First-principles data

formula & symmetry & theory & result & lab value \\
\hline
PbSiC2 & P-4m2 & GGA-PBEsol & lowest optical phonon at the zone centre (negative if imaginary) 190.1 cm⁻¹ & - \\
LaLuO3 & C2/m & HSE06@PBE & theoretical smallest direct gap 5.783 eV & LaLuO3 (perovskite, Pnma): optical gap 5.6 eV \\